DFT results

Compound	System	Theory	Remark	Isotropic ²⁹Si hyperfine coupling a [MHz]	Axial ²⁹Si hyperfine coupling b (A∥ = a + 2b) [MHz]
Si	complex of substitutional Au and substitutional Ga, charge -1, spin 1/2, about Cs symmetry, nucleus: Si with 3 Si at 2.32 to 2.37 Å and 1 Au at 2.39 Å, with the most spin, mean of 2 alike	r2SCAN on HSE06 geometries	the isotropic part lacks core polarization	-105	-21.9
4H-SiC	complex of an Al atom occupying a Si lattice site and a C antisite on the Si site, 4H polytype, charge 0, spin 1/2, on the quasi-cubic site of Si and the quasi-cubic site of Si, about C1 symmetry, nucleus: Si with 4 C at 1.86 to 1.94 Å, 1.94 Å from the atom with the most spin	PBEsol on HSE06 geometries	the isotropic part lacks core polarization	11.5	-0.23